Within MACE-MPA-0 (machine-learned potential), ScHf2Ru9 (R-3m) (remark: without LO-TO splitting) is found to have a maximum zone-center phonon frequency (no LO-TO splitting) of 291 cm⁻¹.
Se6TaTe2W3 (P-6m2) was studied in HSE06+D3(BJ) (remark: doubtful: it includes the strain energy of another functional's geometry), where its formation energy per atom equals -0.50 eV atom⁻¹.
Co2Ir2Mo3Ta (Fmm2) was studied in HSE06, where its atomic volume equals 13.9 Å^3/atom.
IrTa2 (I4/mmm) (uniaxial strain ∥ [001]: +2%, transverse dimensions constant) was studied in MS2, where its N(E) within ~0.2 eV of EF equals 0.905 states/eV per atom, its mean carrier speed at the Fermi energy equals 4.065 10⁵ m/s, its E(ε) − E(0) equals 8.098 meV/atom and its uniaxial tensile stress (negative in compression) equals 7.973 GPa.
HfNi3Pt3Ti (Fmmm) was studied in v2-sregTM, where its calculated band gap equals 0.00 eV.
PrRhSi (P4/nmm) (cell parameters taken from PrCoSi) was studied in PBEsol+U, where its net magnetic moment μ equals 0.73 Bohr magnetons per atom.
Within SevenNet-l3i5 (machine-learned potential), TaZn2 (Fd-3m) is found to have a bulk elastic modulus of 144 GPa.
MgO6Sn5 (P4mm) ((001)-plane biaxial strain: +2%) was studied in MACE-MPA-0+D3(BJ) (machine-learned potential), where its E(ε) − E(0) equals 5.704 meV/atom and its mean biaxial stress (tension positive) equals 2.385 GPa.